Calculated properties

We ran HISS on the (100) surface of BaAl2Te4 [P4/nbm] (4.2 Å film) and found that its E_vac − E_CBM is 2.89 eV. We ran GGA-PBEsol on ZrTi3Fe2As3 [Amm2] and found that its net magnetic moment μ is 0.24 μB/atom. When Zr substituting for Ta in TaCoNiAl [F-43m] (1 in 8) is calculated with PET-OMat-S (machine-learned potential), the substitution energy E_sub is -0.53 eV. We ran MS-B86bl on In substituting for Mg (13-fold site) in Mg4Pd5Bi4 [R3m] (25% In) and found that its DOS within ~0.4 eV of EF is 0.331 states/eV per atom. When a (110) slab of chalcopyrite BeGeAs2 (d_slab = 3.8 Å) is calculated with GGA-PBEsol, the ionisation energy is 5.33 eV. We ran r2SCAN meta-GGA on the point defect Ba_Cs in ThCs2Br5I [I4mm] (1/8 substitution) and found that its ΔV/V (per-atom volumes) is 0.683 %. When CaCo2SiP [I4mm] is calculated with DFT-LDA, the DOS within ~0.4 eV of EF is 0.643 states/eV per atom. We ran GGA-PBEsol on Cl substituting for S (2-fold site) in KAsS3 [P1] (1 in 18) and found that its calculated width of the largest electronic gap close to EF is 1.355 eV and its calculated ε(lowest unoccupied) − ε(highest occupied) is 0.203 eV. When MnNaK2Cl6 [I4/m] is calculated with r2SCAN meta-GGA, the largest atomic spin magnetic moment is 3.746 Bohr magnetons. We ran r2SCAN meta-GGA on Pd2AgTe4 [I41/amd] and found that its unit-cell edge length a is 8.110 Å and its cell parameter along the c axis is 11.47 Å. When a (010) slab of Ga2CuAsSe2 [Cmc21] (d_slab = 3.4 Å) is calculated with r2SCAN meta-GGA, the ionisation energy is 5.21 eV. We ran rVV10 on Lu substituting for Te (site 3 of 3) in alpha-As2Te3 [C2/m] (1 in 18) (remark: doubtful) and found that its substitution energy E_sub is -1.22 eV. When the point defect C_N in SnTi4SiN2 [P-6m2] (1/8 substitution) is calculated with DFT-LDA (remark: doubtful: it includes the strain energy of another functional's geometry), the substitution energy E_sub is 2.20 eV. When the point defect Pb_Si (site 1 of 9) in SnGe6Si9 [Pm] (1/18 substitution) is calculated with DFT-LDA, the substitution energy E_sub is 0.82 eV. When a (100) slab of In2Ni4Sr [I4/mcm] (d_slab = 7.8 Å) is calculated with GGA-PBEsol, the surface energy is 1.27 J m⁻². When FeCo14Ge [P4/mmm] is calculated with r2SCAN meta-GGA, the DOS within ~0.4 eV of EF is 0.762 states/eV per atom, the spin polarization around the Fermi energy is -63.68 % and the largest atomic spin magnetic moment is 2.963 Bohr magnetons. When a neutral Al interstitial in Al4NPAs2 [Pmm2] (32-atom cell, from the pure elements) is calculated with vdW-DF3-opt2 (remark: doubtful: it includes the strain energy of another functional's geometry), the formation energy is 1.66 eV. When the neutral point defect Si_Ti in MoTiHfSi6 [P2] (vs. pure elements, 36 atoms/cell) is calculated with HSE06 hybrid DFT (remark: doubtful: it includes the strain energy of another functional's geometry), the formation energy is 4.77 eV. When a (110) slab of Cu2AuRh [P4/mmm] (d_slab = 7.8 Å) is calculated with DFT-LDA, the calculated E_gap is 0.00 eV. When the (110) surface of MgPt8 [I4/mmm] (17.6 Å film) is calculated with HSE06 hybrid DFT (remark: doubtful: it includes the strain energy of another functional's geometry), the surface energy is 1.96 J m⁻². We ran GGA-PBEsol on the point defect Zn_In (next to 1 As and 3 Sb) in Al2InAs2Sb [P3m1] (1/8 substitution) (remark: doubtful: the moment doesn't fit the electron count, so bands are partly filled on this k-mesh) and found that its total spin moment ms of the cell is 0.633 Bohr magnetons and its largest atomic spin magnetic moment is 0.049 Bohr magnetons. We ran optB86b-vdW on a (110) slab of rock-salt zirconium(III) nitride (d_slab = 9.7 Å) and found that its DOS within ~0.2 eV of EF is 0.415 states/eV per atom. When the neutral point defect V_Nb (14-fold site) in PdNb3Ti4 [Pmmm] (vs. pure elements, 32 atoms/cell) is calculated with r2SCAN+SOC (remark: doubtful: it includes the strain energy of another functional's geometry), the formation energy is 2.22 eV. When Bi4Zn2Sr2CaBa [Cm] is calculated with AK13, the calculated E_gap is 0.72 eV.